Computed values

Task: estimate the r2SCAN result for ScMn3FePt5 in I41md.
Answer: formation enthalpy -0.72 eV atom⁻¹

Task: estimate the r2SCAN result for LiPt2Be in P4/mmm.
Answer: net magnetization 0.00 μB per atom

Task: estimate the r2SCAN result for Ta3Os3BeSi2 in P-62m.
Answer: calculated energy gap 0.00 eV

Q: What does r2SCAN+rVV10 give for RbSb2O3Br in Fmm2?
A: The net magnetization is 0.00 μB per atom.

In experiments on BaSi2 (orthorhombic BaSi2 type, Pnma), the density is 3.54 g/cm³.
Q: What does r2SCAN give for BaSi2 in P4332?
A: The density is 4.21 g/cc and the E_hull (compound itself excluded from the hull) is 22 meV/atom.

Task: estimate the PBE result for B2 HoRh.
Answer: bulk modulus K 114 GPa

Q: What does PBE give for KReO3 in Pm-3m?
A: The bulk modulus K is 205 GPa.

Q: What does r2SCAN+rVV10 give for RbLa2CuS6 in Imm2?
A: The calculated energy gap is 0.80 eV.